First-principles data

Compound; System; Functional; Remark; Result
Ru(tmm)(CO)2 adsorbed on Ru(0001); tmm: trimethylenemethane; r2SCAN+rVV10//rev-vdW-DF2; the same calculation in rev-vdW-DF2 missed its lab check; formation energy (against Ru(s), CH4(g), H2O(g) and H2(g)) 5.90 eV
non-polar orthorhombic (Pbcn) HfO2 with Ti on 25% of the cation sites; stress-free, one quasi-random Hf24Ti8O64 cell; r2SCAN+rVV10; -; volume per cation site 34.89 Å³
a-InGaZnO (In:Ga:Zn = 1:4:1); "O atom (bonded to 2 Ga and 1 Zn; 3.37 Å from the defect) at interstitial H (charge -1; as a hydroxyl; nearest metals Ga at 2.4 Å, Zn at 2.6 Å, In at 2.8 Å, In at 2.9 Å and Ga at 3.2 Å)"; r2SCAN; "such values missed their lab check; a learned potential made the glass; metals trap two of the electrons, and in HSE06 such forms are almost never as stable as charge +1"; "quadrupole coupling C_Q of ¹⁷O 4.32 MHz; field-gradient asymmetry η 0.72"
hydroxylated bixbyite-phase In2O3(111) with 3.4 × 10¹⁴ bridging OH per cm²; "band of the bend of OH bonded to three In (the lower in wavenumber of 2 such; 3 modes per cell), 1.8 nm² surface cell"; r2SCAN+rVV10; such values missed their lab check in r2SCAN+rVV10; "harmonic wavenumber of the band's lowest mode 576 cm-1; harmonic wavenumber of the band's highest mode 584 cm-1"